DFT results

DFT-PBEsol run on P diffusion along the Σ3 (111)[1-10] symmetric tilt grain boundary in bcc Mo (remark: the same calculation in r2SCAN missed its lab check) finished: segregation energy from the energetically most favorable site in bulk molybdenum (negative if exothermic) = -1.58 eV